amorphous InGaZnO4 (cooled at 3 K/ps), In atom (bonded to 4 O; to 5 O without the defect; 2.56 Å from the defect) at an O vacancy (charge 0; the missing O was bonded to 1 In, 1 Ga and 2 Zn; nearest metals Ga at 1.7 Å, Zn at 1.7 Å, In at 2.6 Å, Zn at 2.8 Å and Ga at 3.7 Å)
functional: DFT-r2SCAN
remark: such values missed their lab check, which had only other elements; a learned potential made the glass
C_Q(¹¹⁵In): -267 MHz
η (EFG): 0.55